First-principles data

crystal & space group & method & RPA cohesive energy [eV/atom] \\
\hline
Ti3TaN & Pm-3m, #221 & the RPA on formation and cohesion (on r²SCAN's orbitals) & 6.03 \\